Computed values

Formula, Symmetry, Functional, Result
Ba3Ga4Sn7, C2/m, r2SCAN meta-GGA, E_f -0.4 eV per atom
NbPdB, Cmcm, r2SCAN meta-GGA, "absorption cross section per particle volume (C_abs/V) for a small sphere immersed in water, 400 to 700 nm 11 μm²/μm³; absorption cross section per particle volume (C_abs/V) for a small sphere immersed in water, 700 to 1350 nm 4.0 μm²/μm³"
ZnRhMgSr, R3m, r2SCAN meta-GGA, E_f -0.3 eV per atom
GdO4I, Pca21, r2SCAN+rVV10, mean Bader effective charge QB of Gd 2.18 e; mean Bader effective charge QB of I 2.73 e; mean Bader effective charge QB of O -1.23 e
AgY2C, P21/m, r2SCAN meta-GGA, magnetic moment on the silver atom 0.06 μB; magnetic moment on the carbon atom -0.05 μB
Ga7Pd2Sc3, Cmmm, r2SCAN meta-GGA, calculated VBM–CBM gap 0.0 eV
Rb3KO8, I-42m, r2SCAN meta-GGA, conduction-band density-of-states effective mass 22 m0; conduction-band effective DOS at 300 K 2.6e+21 per cm³; energy offset of the next same-spin conduction band 0.00 eV; effective hole mass 17 m0; hole DOS mass mdh 12 m0; valence-band effective DOS at 300 K 1e+21 per cm³
C12H20N10O6Zn, P-1, r2SCAN+rVV10, per-atom electron population of the occupied N(2p) states 3.4; DOS-weighted average of E − E_VBM over occupied N 2p states -3.59 eV; per-atom electron population of the occupied H(1s) states 0.5; DOS-weighted average of E − E_VBM over occupied H 1s states -5.94 eV
CuNi2Y2, C2/c, r2SCAN meta-GGA, second-order elastic constant C11 113 GPa; second-order elastic constant C12 74.4 GPa; second-order elastic constant C13 83.7 GPa; second-order elastic constant C22 131 GPa; second-order elastic constant C23 81.4 GPa; second-order elastic constant C33 123 GPa
PbBrCl, R-3m, r2SCAN+rVV10, DOS-weighted average of E − E_VBM over occupied Cl 3p states -2.04 eV
ULiRbBr6, P-31c, r2SCAN+U, magnetic moment on the uranium atom 1.97 μB
MgV2Pd9, P4/mmm, r2SCAN meta-GGA, calculated VBM–CBM gap 0.0 eV
YLa5N5, C2/m, r2SCAN meta-GGA, La 5d partial density of states at the Fermi level per eV per La atom 0.48; La 4f partial density of states at the Fermi level per eV per La atom 0.055; Y 4d partial density of states at the Fermi level per eV per Y atom 0.24; N 2p partial density of states at the Fermi level per eV per N atom 0.060
Pt9Ca3B2As, P-3m1, r2SCAN meta-GGA, EFG Vzz (B) -0.16 ×10²¹ V/m²; η of the EFG at B 0.00; absolute value of eQV_zz/h at the boron nucleus 0.155 MHz; frequency of the uppermost B NQR line 0.077 MHz; EFG Vzz (As) -6.48 ×10²¹ V/m²; η of the EFG at As 0.00
ScNiGe, Pnma, r2SCAN meta-GGA, mean Bader effective charge QB of Sc 1.59 e; mean Bader effective charge QB of Ni -0.72 e; mean Bader effective charge QB of Ge -0.87 e
AuNp(PO4)2, P-1, r2SCAN+U, per-atom electron population of the occupied P(3p) states 1.0; DOS-weighted average of E − E_VBM over occupied P 3p states -6.21 eV; per-atom electron population of the occupied O(2p) states 4.8; DOS-weighted average of E − E_VBM over occupied O 2p states -4.02 eV